Compound  Space group  Theory  Calculated energy gap [eV]
Rb2LuIO6  No. 225  DFT (r2SCAN)  2.55